Task: estimate the scalar-relativistic PBE0 result for the isolated neutral O–Os diatomic system (lowest electronic state found, relative to the separated-atom limit) (remark: not checked against measurements; lacks spin-orbit coupling, which matters here).
Answer: energy relative to the separated atoms at R = 0.8 Å 145.4 eV, energy relative to the separated atoms at R = 0.9 Å 79.93 eV, energy relative to the separated atoms at R = 1 Å 42.74 eV, energy relative to the separated atoms at R = 1.1 Å 21.01 eV, energy relative to the separated atoms at R = 1.2 Å 8.260 eV and energy relative to the separated atoms at R = 1.3 Å 1.010 eV

Task: estimate the r2SCAN result for an O atom (bonded to 2 Ga and 1 Zn; 2.87 Å from the defect) at an O vacancy holding one H (charge -1; as H on metal; the missing O was bonded to 1 In, 2 Ga and 1 Zn; nearest metals Zn at 1.8 Å, In at 2.2 Å, Ga at 2.4 Å, Ga at 3.1 Å and Zn at 3.4 Å) in amorphous 1:2:1 indium-gallium-zinc oxide (remark: not checked against measurements; a learned potential made the glass; it may ionize in a larger cell; metals trap two of the electrons, and in HSE06 such forms are almost never as stable as charge +1; without the cell's charged background, about 0.2 eV higher per unit of positive charge; with the core hole its sign may differ).
Answer: initial-state O 1s core-level binding energy shift relative to the O average in the defect-free film 0.26 eV and initial-state O 1s core-level shift (CLS) from the same atom's binding energy in the pristine structure 0.17 eV

Q: What does LAK on r2SCAN geometries give for monoclinic β-Ga₂O₃ (C2/m) with 8.33% of the Ga atoms replaced by B (3.2×10²¹ cm⁻³) (periodically repeated neutral dopants, site with 4 O neighbors, r2SCAN lattice constants of the pristine host, no SOC) (remark: not checked against measurements)?
A: The ΔE on doping of the lowest split VBM level is -0.084 eV, the share of the valence-band-edge spectral weight in the lowest split level is 7 %, the doping-induced shift of the second-lowest VBM-derived level is -0.026 eV and the spectral weight (SW) of the second lowest of the levels split from the top of the valence band is 78 %.

Q: What does PBEsol (partly with r2SCAN force constants) + T-matrix and Boltzmann transport give for La substituting for Ge (La_Ge) in zincblende Ge₀.₅Si₀.₅ (ordered supercell, defect charge -1, La displaced from the lattice site, akin to a vacancy–interstitial complex, excluding scattering by free carriers) (remark: the same calculation in r2SCAN missed its lab check on dopants that give free carriers; rough, as it's largely extrapolated to long waves; from a small supercell, whose images affect the defect strongly; the real, disordered material conducts heat much less well; rough, as an atom is too loosely held to be harmonic)?
A: The κ_lat(300 K) at a defect concentration of 1×10²¹ cm⁻³ is 5.82 W/(m·K).

Task: estimate the DLPNO-CCSD(T)/CBS//B3LYP-D4 plus ωB97M-V/SMD solvation with no outer waters result for the aqueous-phase ligand substitution step [Sn(OH)₆]²⁻ + H₄SiO₄ ⇄ [Sn(H₃SiO₄)(OH)₅]²⁻ + H₂O (ligand, in any protonation state: silicate) (remark: not checked against measurements, and ωB97M-V/SMD's mean absolute error on binding constants is 8.1 log units).
Answer: base-10 logarithm of the equilibrium constant at 25 °C 5.9

Q: What does CCSD(T)//ωB97X-D3(BJ) give for gaseous GaF (name: gallium monofluoride)?
A: The vertical IE is 10.73 eV.

Q: What does optB86b-vdW give for 4L MoSe₂ in the AbA/CaC/AcA/CbC configuration (stacking order: bottom → top, anions: uppercase) (remark: not checked against measurements)?
A: The VBM relative to the vacuum level above is -5.250 eV and the conduction-band minimum (CBM) measured from the upper-surface vacuum level is -4.287 eV.

Task: estimate the detailed balance with unit sticking on optB88-vdW//rev-vdW-DF2 result for HCHO on the Ni/Si-terminated (111) surface of NiSi (remark: the same calculation in rev-vdW-DF2 missed its lab check on binding energies).
Answer: log10 of the rate constant for desorption in s⁻¹ at 200 °C -5.7, log10 of the rate constant for desorption in s⁻¹ at 300 °C -1.7 and log10 of the rate constant for desorption in s⁻¹ at 400 °C 1.1

Q: What does scalar-relativistic CCSD(T) give for the isolated neutral Ne–Sc diatomic system (lowest electronic state found, classical scattering, repulsive part of the potential, vs. center-of-mass energy) (remark: not checked against measurements)?
A: The momentum-transfer cross section at 100 eV is 2.60 Å², the momentum-transfer cross section at 300 eV is 1.38 Å², the momentum-transfer cross section at 1000 eV is 0.655 Å² and the momentum-transfer cross section at 3000 eV is 0.271 Å².

Task: estimate the B2GP-PLYP-D3(BJ)//ωB97X-D3(BJ) result for the unimolecular decomposition of TaOI(g) to TaO(g) and I(g) (remark: not checked against measurements; includes a large, rough spin-orbit shift; a ground state's spin is unsure).
Answer: bond cleavage energy at 0 K 3.00 eV

Task: estimate the ωB97X-D3(BJ) result for gaseous BCl(NEt2)⁺ (singlet, cation of: chloro(diethylamido)boron).
Answer: zero-point vibrational energy 3.967 eV

Task: estimate the r2SCAN+rVV10 result for a substrate-free Hf₀.₅Zr₀.₅O₂ film 6 cation layers thick, cut parallel to the (100) plane of the monoclinic P21/c crystal (alternating planes of hafnium and zirconium, lateral lattice allowed to relax, areas as originally cut, pristine surfaces) (remark: not checked against measurements).
Answer: mean metal–ligand bond distance ⟨d⟩ in metal layer 1 numbered from the surface and averaged over the two faces 2.078 Å, mean metal–ligand bond distance ⟨d⟩ in metal layer 2 numbered from the surface and averaged over the two faces 2.129 Å and mean metal–ligand bond distance ⟨d⟩ in metal layer 3 numbered from the surface and averaged over the two faces 2.134 Å